DFT results

compound  symmetry  system  measured  functional  result
NiSi  P4/mmm  (110) surface, 9.2 Å film  bulk NiSi (Pnma): band gap = 0 eV (metallic, no gap)  DFT-PBEsol  computed band gap Eg 0.00 eV
KNaZnO2  C2/c, monoclinic  -  -  DFT-r2SCAN  enthalpy of formation -1.52 eV atom⁻¹
LaF2I  R-3m  neutral La vacancy, 32-atom cell  -  HSE06+D3(BJ)  computed widest gap in the density of states around EF 2.827 eV; computed E_LUMO − E_HOMO 0.223 eV; M_tot per cell 1 μ_B; maximum spin magnetic moment on a single atom 0.204 μ_B
Mg9In2Al  P4/mmm, tetragonal  neutral N_{i} defect, 48 atoms/cell  -  DFT-r2SCAN  maximum atomic displacement in the host lattice 0.228 Å